DFT results

| Crystal | Space group | Theory | Result |
|---|---|---|---|
| hexagonal Cr3TeO8 | P63mc, No. 186 | r2SCAN+U | occupation n_3d per Cr atom 4.0; VBM-referenced center of mass of the occupied Cr 3d partial DOS -2.59 eV; occupation n_5s per Te atom 0.7; VBM-referenced center of mass of the occupied Te 5s partial DOS -10.57 eV; occupation n_5p per Te atom 1.3; VBM-referenced center of mass of the occupied Te 5p partial DOS -6.55 eV |
| C17H17N3O2S | P21 | r2SCAN+rVV10 | occupation n_2p per N atom 3.1; VBM-referenced center of mass of the occupied N 2p partial DOS -4.67 eV; occupation n_3p per S atom 1.7; VBM-referenced center of mass of the occupied S 3p partial DOS -6.97 eV |